Calculated properties

Compound; Symmetry; Theory; Result
Fr(NH₃)NH₂; Pnma, #62; r²SCAN shifted to the HSE06 gap; "refractive index for 589 nm light polarised parallel to the a-axis 1.68; real part of the refractive index for E ∥ b at 589 nm 1.74; n_c(589 nm) 1.68"
TlBiP₂S₆; P2₁, #4; r²SCAN shifted to the HSE06 gap; "real part of the refractive index for E ∥ b at 589 nm 2.84; index of refraction at 589 nm along a principal axis tilted 15° from a 2.84; refractive index (589 nm, 16° from c) 2.97"
Na₂Yb₂B₂TeO₁₀; P2₁/c, #14; r²SCAN shifted to the HSE06 gap; "refractive index at 589 nm approximately along c* 1.69; real part of the refractive index for E ∥ b at 589 nm 1.70; index of refraction at 589 nm along a principal axis tilted 4° from a 1.72"
Li₄CuTaO₆; C2, #5; r²SCAN shifted to the HSE06 gap; "refractive index at 589 nm normal to the ab plane 2.17; real part of the refractive index for E ∥ b at 589 nm 2.35; refractive index for 589 nm light polarised parallel to the a-axis 2.36"
ordered BiOBr₀.₅Cl₀.₅; P4mm, #99; r²SCAN shifted to the HSE06 gap + SOC; "refractive index at 589 nm (E ⊥ c) 2.69; n_c(589 nm) 2.44"
BaBiO₃; R3, #146; r²SCAN shifted to the HSE06 gap; "refractive index at 589 nm (E ⊥ c) 2.35; n_c(589 nm) 2.14"
KPbScBr₆; P3̄1c, #163; r²SCAN+rVV10 shifted to the HSE06 gap; "refractive index at 589 nm (E ⊥ c) 2.01; n_c(589 nm) 1.92"
Ca₂PoF₂; I4/mmm, #139; r²SCAN shifted to the HSE06 gap + SOC; "refractive index at 589 nm (E ⊥ c) 2.82; n_c(589 nm) 2.26"
C₁₃H₃BBr₆F₂N₂S; P1̄, #2; r²SCAN+rVV10 shifted to the HSE06 gap; "refractive index (589 nm, 29° from c) 1.76; index of refraction at 589 nm along a principal axis tilted 44° from a 2.35; refractive index at 589 nm in a direction 34° from the b axis 5.53"
Zn₂GeTe₄; I4̄2m, #121; r²SCAN+rVV10 shifted to the HSE06 gap; "refractive index at 589 nm (E ⊥ c) 3.97; n_c(589 nm) 3.73"
KLi2(OH)3; P21/m; r²SCAN+rVV10 shifted to the HSE06 gap; "real part of the refractive index for E ∥ b at 589 nm 1.53; refractive index at 589 nm normal to the ab plane 1.56; refractive index for 589 nm light polarised parallel to the a-axis 1.56"
Ba6AmCl2F12; P-6; r²SCAN shifted to the HSE06 gap; "refractive index at 589 nm (E ⊥ c) 1.66; n_c(589 nm) 1.65"
Tl₂Cu₂ThSe₄; C2/m, #12; r²SCAN+rVV10 shifted to the HSE06 gap; "real part of the refractive index for E ∥ b at 589 nm 3.31; refractive index at 589 nm approximately along c* 3.39; index of refraction at 589 nm along a principal axis tilted 9° from a 3.48"
Tm(OH)2Br; P21/m; r²SCAN+rVV10 shifted to the HSE06 gap; "index of refraction at 589 nm approximately perpendicular to the bc-plane 1.86; real part of the refractive index for E ∥ b at 589 nm 1.93; refractive index (589 nm, 6° from c) 1.96"
C₁₀H₈ClNO; P1̄, #2; r²SCAN+rVV10 shifted to the HSE06 gap; "refractive index at 589 nm in a direction 18° from the b axis 1.58; index of refraction at 589 nm along a principal axis tilted 21° from a 1.98; refractive index (589 nm, 32° from c) 2.30"
Rb₃Bi₂SbTe₆; C2/m, #12; r²SCAN shifted to the HSE06 gap + SOC; "real part of the refractive index for E ∥ b at 589 nm 4.24; refractive index at 589 nm approximately along c* 3.91; index of refraction at 589 nm along a principal axis tilted 5° from a 4.30"
NaLi₂PSe₄; I4̄2m, #121; r²SCAN shifted to the HSE06 gap; "refractive index at 589 nm (E ⊥ c) 2.38; n_c(589 nm) 2.30"
BaSr₂Np₃N₈; R3m, #160; r²SCAN shifted to the HSE06 gap; "refractive index at 589 nm (E ⊥ c) 3.39; n_c(589 nm) 2.54"
K-phase YSiO₂N; C2/c, #15; r²SCAN shifted to the HSE06 gap; "real part of the refractive index for E ∥ b at 589 nm 1.85; index of refraction at 589 nm approximately perpendicular to the bc-plane 1.85; refractive index (589 nm, 4° from c) 1.94"
Ba₂CuO₂F; R3̄m, #166; r²SCAN shifted to the HSE06 gap; "refractive index at 589 nm (E ⊥ c) 1.90; n_c(589 nm) 1.81"
(H3O)CdCl3; Pnma; r²SCAN+rVV10 shifted to the HSE06 gap; "refractive index for 589 nm light polarised parallel to the a-axis 1.76; real part of the refractive index for E ∥ b at 589 nm 1.78; n_c(589 nm) 1.75"
InCrSbF6; P1; r²SCAN+U+rVV10 shifted to the HSE06 gap; "index of refraction at 589 nm along a principal axis tilted 44° from a 1.81; refractive index at 589 nm in a direction 46° from the b axis 1.84; refractive index (589 nm, 34° from c) 1.94"
CaSn₂F₆; C2/c, #15; r²SCAN shifted to the HSE06 gap; "index of refraction at 589 nm along a principal axis tilted 24° from a 1.79; real part of the refractive index for E ∥ b at 589 nm 1.82; refractive index (589 nm, 11° from c) 1.89"
AmI₂; P2₁/c, #14; r²SCAN+rVV10 shifted to the HSE06 gap; "refractive index (589 nm, 19° from c) 2.36; index of refraction at 589 nm along a principal axis tilted 11° from a 2.41; real part of the refractive index for E ∥ b at 589 nm 2.43"